Computed values

SOGGA predicts that Ta8Nb3 (C2/m) has a density of states within about 0.4 eV of the Fermi level of 1.356 states/eV per atom.

PBEsol predicts that Ta2WFe (P4/mmm) (nonmagnetic calculation) has a density of states within about 0.4 eV of the Fermi level of 0.815 states/eV per atom and an energy relative to the ferromagnetic start of 38.79 meV per Fe atom.

HSE06 predicts that NbMnNi2 (I4/mmm) (spiral order, spins rotating in 120° steps) has a density of states within about 0.4 eV of the Fermi level of 0.467 states/eV per atom and a largest spin moment on one atom of 3.445 μB.

WC predicts that HgPbF6 (P-3) has a density of states within about 0.4 eV of the Fermi level of 0.163 states/eV per atom.

rVV10 predicts that SnSiCo6Ge4 (P6/mmm) (remark: doubtful) has a density of states within about 0.4 eV of the Fermi level of 0.544 states/eV per atom.

SCAN+rVV10 gives YLu5Ru4Ni2 (I4/mmm) a density of states within about 0.4 eV of the Fermi level of 0.497 states/eV per atom.

r2SCAN gives CaScMn2Ge2 (P-3m1) (FM configuration) a density of states within about 0.4 eV of the Fermi level of 0.599 states/eV per atom, a spin polarisation near the Fermi level of -53.46 % and a largest spin moment on one atom of 3.763 μB.

r2SCAN+rVV10 gives antimony arsenide (Imm2) (remark: doubtful) a density of states within about 0.4 eV of the Fermi level of 0.111 states/eV per atom.